Simulation summary

tetragonal intermetallic ZrTaRh2 (space group P4/mmm) / PBEsol+DMFT / largest persistent d-electron local moment in the paramagnet: 0.057 Bohr magnetons / maximum instantaneous local moment of a d shell: 1.251 Bohr magnetons / mass enhancement factor: 1.062
MnP-type PdSi (space group Pnma), -3% (001) biaxial strain / PBEsol+DMFT / largest persistent d-electron local moment in the paramagnet: 0.000 Bohr magnetons / maximum instantaneous local moment of a d shell: 0.775 Bohr magnetons / mass enhancement factor: 1.014
rhombohedral TaMn3S8 (tantalum manganese sulfide) (space group R-3m) / PBEsol+DMFT / largest persistent d-electron local moment in the paramagnet: 2.935 Bohr magnetons / maximum instantaneous local moment of a d shell: 3.212 Bohr magnetons
cubic Co8N (cobalt nitride) (space group Fm-3m), shear strain of +3% between the [001] and [110] directions / PBEsol+DMFT / largest persistent d-electron local moment in the paramagnet: 1.274 Bohr magnetons / maximum instantaneous local moment of a d shell: 1.776 Bohr magnetons / mass enhancement factor: 2.539
HfTiSi (space group P4/nmm) / PBEsol+DMFT / largest persistent d-electron local moment in the paramagnet: 0.268 Bohr magnetons / maximum instantaneous local moment of a d shell: 1.654 Bohr magnetons / mass enhancement factor: 1.219
tetragonal intermetallic Mn2FeCoAl8 (space group I4/mmm) / PBEsol+DMFT / largest persistent d-electron local moment in the paramagnet: 0.960 Bohr magnetons / maximum instantaneous local moment of a d shell: 2.040 Bohr magnetons / mass enhancement factor: 2.089
tetragonal intermetallic CaRuZn2 (space group P4/mmm) / PBEsol+DMFT / largest persistent d-electron local moment in the paramagnet: 0.121 Bohr magnetons / maximum instantaneous local moment of a d shell: 1.344 Bohr magnetons / mass enhancement factor: 1.132
tetragonal intermetallic Ru2Co2PtNi (space group P4/mmm) / PBEsol+DMFT / largest persistent d-electron local moment in the paramagnet: 1.287 Bohr magnetons / maximum instantaneous local moment of a d shell: 1.801 Bohr magnetons / mass enhancement factor: 2.949
KNaLiVS4 (space group I-4) / PBEsol+DMFT / largest persistent d-electron local moment in the paramagnet: 0.075 Bohr magnetons / maximum instantaneous local moment of a d shell: 1.685 Bohr magnetons
orthorhombic NiSi (nickel silicide) (space group Pmmn), shear strain of +3.38% between the [001] and [010] directions / PBEsol+DMFT / largest persistent d-electron local moment in the paramagnet: 0.010 Bohr magnetons / maximum instantaneous local moment of a d shell: 0.967 Bohr magnetons / mass enhancement factor: 1.112
Li2RhGa (space group F-43m) / PBEsol+DMFT / largest persistent d-electron local moment in the paramagnet: 0.051 Bohr magnetons / maximum instantaneous local moment of a d shell: 1.087 Bohr magnetons / mass enhancement factor: 1.055
tetragonal intermetallic MoPtAl2 (space group P4/mmm) / PBEsol+DMFT / largest persistent d-electron local moment in the paramagnet: 0.424 Bohr magnetons / maximum instantaneous local moment of a d shell: 1.797 Bohr magnetons / mass enhancement factor: 1.338
trigonal C5 Nb1 Si3 Ta1 (space group P3m1) / PBEsol+DMFT / largest persistent d-electron local moment in the paramagnet: 0.105 Bohr magnetons / maximum instantaneous local moment of a d shell: 1.627 Bohr magnetons / mass enhancement factor: 1.026
orthorhombic intermetallic YCoAl2 (space group Cmcm) / PBEsol+DMFT / largest persistent d-electron local moment in the paramagnet: 0.128 Bohr magnetons / maximum instantaneous local moment of a d shell: 1.368 Bohr magnetons / mass enhancement factor: 1.154
rhombohedral Ti2N (titanium nitride) (space group R-3m), lattice fixed to that of Hf2N / PBEsol+DMFT / largest persistent d-electron local moment in the paramagnet: 0.163 Bohr magnetons / maximum instantaneous local moment of a d shell: 1.567 Bohr magnetons / mass enhancement factor: 1.265
tetragonal intermetallic CoIn2 (space group I4/mcm) / PBEsol+DMFT / largest persistent d-electron local moment in the paramagnet: 0.231 Bohr magnetons / maximum instantaneous local moment of a d shell: 1.401 Bohr magnetons / mass enhancement factor: 1.401
monoclinic intermetallic MnCo4Pd (space group P2/m) / PBEsol+DMFT / largest persistent d-electron local moment in the paramagnet: 3.636 Bohr magnetons / maximum instantaneous local moment of a d shell: 3.775 Bohr magnetons
trigonal intermetallic TiAg (space group P-3m1), SL with (m, n) = (2, 2) / PBEsol+DMFT / largest persistent d-electron local moment in the paramagnet: 0.156 Bohr magnetons / maximum instantaneous local moment of a d shell: 1.684 Bohr magnetons / mass enhancement factor: 1.173
trigonal Mo2Si (molybdenum silicide) (space group P-3m1) / PBEsol+DMFT / largest persistent d-electron local moment in the paramagnet: 0.036 Bohr magnetons / maximum instantaneous local moment of a d shell: 1.723 Bohr magnetons / mass enhancement factor: 1.096
tetragonal Rb2CrCl4 (rubidium chromium chloride) (space group I4/mmm) / PBEsol+DMFT / largest persistent d-electron local moment in the paramagnet: 3.924 Bohr magnetons / maximum instantaneous local moment of a d shell: 3.978 Bohr magnetons
Mn2InSbO6 (space group R3) / PBEsol+DMFT (remark: not the ground state) / largest persistent d-electron local moment in the paramagnet: 4.856 Bohr magnetons / maximum instantaneous local moment of a d shell: 4.871 Bohr magnetons
cubic Rh3 Sb1 (space group Pm-3m), lattice fixed to that of VRh3 / PBEsol+DMFT / largest persistent d-electron local moment in the paramagnet: 0.027 Bohr magnetons / maximum instantaneous local moment of a d shell: 1.195 Bohr magnetons / mass enhancement factor: 1.118
tetragonal CaCrMnP2 (calcium chromium manganese phosphide) (space group I-4m2), (100) biaxial strain, ε∥ = +3%, ε⊥ = 0 / PBEsol+DMFT / largest persistent d-electron local moment in the paramagnet: 1.690 Bohr magnetons / maximum instantaneous local moment of a d shell: 2.453 Bohr magnetons
tetragonal Nb2Si (niobium silicide) (space group I4/mcm) / PBEsol+DMFT / largest persistent d-electron local moment in the paramagnet: 0.074 Bohr magnetons / maximum instantaneous local moment of a d shell: 1.734 Bohr magnetons / mass enhancement factor: 1.104